Task: estimate the GGA-PBEsol result for Fe13Ir3 [P4/mmm, #123].
Answer: density of states within about 0.4 eV of the Fermi energy 0.866 states/eV per atom, spin polarization near the Fermi level 8.72 % and largest local magnetic moment (spin contribution) 2.625 μB

Task: estimate the r2SCAN+D4 result for a (10-11)-oriented Ag2Al3 surface [R-3m, #166] (7.6 Å thick).
Answer: density of states within about 0.2 eV of the Fermi energy 0.310 states/eV per atom